DFT results

Calculations on tetragonal LuB2C2 (P4/mbm, no. 127) with the bands' velocities (r²SCAN, with PBEsol's spin-orbit correction) yield a r2SCAN plasma energy including any spin-orbit correction of 5.28 eV. With the bands' velocities (r²SCAN, with PBEsol's spin-orbit correction), we obtain for Hf4PdAg (P4/mmm) a r2SCAN plasma energy including any spin-orbit correction of 3.57 eV. With the bands' velocities (r²SCAN, with PBEsol's spin-orbit correction), we obtain for TaVP (Pnma) a r2SCAN plasma energy including any spin-orbit correction of 4.16 eV. With the bands' velocities (r²SCAN, with PBEsol's spin-orbit correction), we obtain for orthorhombic ordered ZrSn0.5Si1.5 (Pmmn, no. 59) a r2SCAN plasma energy including any spin-orbit correction of 3.32 eV. With the bands' velocities (r²SCAN, with PBEsol's spin-orbit correction), we obtain for HfZr3N4 (R-3m) a r2SCAN plasma energy including any spin-orbit correction of 7.97 eV. Calculations on Sc5SbSe5 (Cm) (spin-orbit: if heavy) with the bands' velocities (r²SCAN, with PBEsol's spin-orbit correction) yield a r2SCAN plasma energy including any spin-orbit correction of 3.49 eV. Calculations on Hf2ReAg (P4/mmm) with the bands' velocities (r²SCAN, with PBEsol's spin-orbit correction) yield a r2SCAN plasma energy including any spin-orbit correction of 4.26 eV. With the bands' velocities (r²SCAN, with PBEsol's spin-orbit correction), we obtain for tetragonal Al3Os2 (I4/mmm, no. 139) a r2SCAN plasma energy including any spin-orbit correction of 3.80 eV. With the bands' velocities (r²SCAN, with PBEsol's spin-orbit correction), we obtain for monoclinic PtSr2As2 (C2/m, no. 12) a r2SCAN plasma energy including any spin-orbit correction of 2.37 eV. With the bands' velocities (r²SCAN, with PBEsol's spin-orbit correction), we obtain for HfTaAlC (P63mc) (spin-orbit: if heavy) a r2SCAN plasma energy including any spin-orbit correction of 3.87 eV. With the bands' velocities (r²SCAN, with PBEsol's spin-orbit correction), we obtain for orthorhombic SnAuCa (Imm2, no. 44) a r2SCAN plasma energy including any spin-orbit correction of 3.39 eV. Calculations on orthorhombic PtGe2 (Pnnm, no. 58) with the bands' velocities (r²SCAN, with PBEsol's spin-orbit correction) yield a r2SCAN plasma energy including any spin-orbit correction of 3.95 eV.